Calculated properties

compound & system & theory & remark & transition level above valence band of amorphous In2O3 (+5/+4) [eV] & transition level above valence band of amorphous In2O3 (+4/+2) [eV] & transition level above valence band of amorphous In2O3 (+2/-1) [eV] \\
\hline
N_O near the a-HfO2/a-In2O3 interface & 2.3 Å into the a-In2O3 from interface 1 & TASK & one site in one model; the glass itself may hold the carrier; includes a wider rearrangement of the stack; the same calculation in HSE06 missed its lab check & 1.08 & 1.17 & 1.26 \\